DFT results

Q: What does DFT-LDA give for t-HfO$_2$ (space group P42/nmc) with uncompensated vacancies on 3.12% of the O sublattice (in its most stable orientation for a coherent match to the (001) plane of the polar polymorph under -2% biaxial strain, Hf$_{32}$O$_{62}$ supercell) (remark: not checked against measurements)?
A: The orientationally averaged ε$_∞$ is 5.68.

Q: What does DFT-LDA give for calcium-doped tetragonal ZrO$_2$ (P42/nmc), 3.12% of cation sites, with O vacancies on 1.56% (compensating) plus 3.12% (uncompensated) of O sites (cell and ions relaxed to zero stress, single Zr$_{31}$CaO$_{61}$ SQS cell) (remark: not checked against measurements)?
A: The orientationally averaged ε$_∞$ is 6.18.

Task: estimate the HSE result for Si-doped tetragonal Hf$_{0.5}$Zr$_{0.5}$O$_2$ (P42/nmc) with 12.5% of the cation sites substituted (cell and ions relaxed to zero stress, single Hf$_{14}$Zr$_{14}$Si$_4$O$_{64}$ SQS cell) (remark: not checked against measurements; the tetragonal cell is distorted, and is tetragonal only on average; the cell is held, and may deform if free).
Answer: orientationally averaged ε$_∞$ 4.36

Task: estimate the GGA-PBEsol result for polar o-Hf$_{0.5}$Zr$_{0.5}$O$_2$ with 3.12% of the cations replaced by Te (cell and ions relaxed to zero stress, single Zr$_{16}$Hf$_{15}$TeO$_{64}$ SQS cell) (remark: not checked against measurements).
Answer: orientationally averaged ε$_∞$ 5.43

Task: estimate the r²SCAN result for t-ZrO$_2$ (space group P42/nmc) with uncompensated vacancies on 3.12% of the O sublattice (in its most stable orientation for a coherent match to the (001) plane of the polar polymorph under -2% biaxial strain, Zr$_{32}$O$_{62}$ supercell) (remark: not checked against measurements).
Answer: orientationally averaged ε$_∞$ 5.57

Task: estimate the r²SCAN result for polar orthorhombic (Pca21) Hf0.5Zr0.5O2 with Gd on 6.25% of the cation sites and compensating vacancies on 1.56% of the O sites (stress-free, one quasi-random Hf15Zr15Gd2O63 cell) (remark: not checked against measurements).
Answer: orientationally averaged ε$_∞$ 4.81

Q: What does r²SCAN give for tetragonal (P42/nmc) Hf0.5Zr0.5O2 with Al on 6.25% of the cation sites and compensating vacancies on 1.56% of the O sites (clamped to the polar phase's (001) plane at -2% biaxial strain, in its own lowest orientation, one quasi-random Hf15Zr15Al2O63 cell) (remark: not checked against measurements)?
A: The orientationally averaged ε$_∞$ is 4.80.

Task: estimate the r2SCAN+rVV10 result for Ce-doped tetragonal ZrO$_2$ (P42/nmc) with 12.5% of the cation sites substituted (cell and ions relaxed to zero stress, single Zr$_{28}$Ce$_4$O$_{64}$ SQS cell) (remark: not checked against measurements).
Answer: orientationally averaged ε$_∞$ 5.36

Task: estimate the r2SCAN+rVV10 result for Sn:ZrO$_2$, tetragonal P42/nmc, 6.25% cation-site substitution with 1.56% O-site vacancies that are not charge-compensated (cell and ions relaxed to zero stress, single Zr$_{30}$Sn$_2$O$_{63}$ SQS cell) (remark: not checked against measurements).
Answer: orientationally averaged ε$_∞$ 5.15

Task: estimate the r²SCAN result for Eu-doped monoclinic HfO$_2$ (P21/c) with Eu on 12.5% of cation sites and charge-compensating vacancies on 3.12% of O sites (cell and ions relaxed to zero stress, single Hf$_{28}$Eu$_4$O$_{62}$ SQS cell) (remark: not checked against measurements).
Answer: orientationally averaged ε$_∞$ 4.46

Task: estimate the DFT-LDA result for the ferroelectric orthorhombic phase of HfO$_2$ with 75% Zr on cation sites, the dopants filling neighbouring cation layers perpendicular to [010] one after another (unstrained Zr$_{24}$Hf$_8$O$_{64}$ supercell) (remark: not checked against measurements).
Answer: orientationally averaged ε$_∞$ 5.42

Task: estimate the r2SCAN+rVV10 result for tetragonal (P42/nmc) ZrO2 with La on 12.5% of the cation sites and Ta on 12.5% of the cation sites (stress-free, one quasi-random Zr24La4Ta4O64 cell) (remark: not checked against measurements; the tetragonal cell is distorted, and is tetragonal only on average).
Answer: orientationally averaged ε$_∞$ 5.05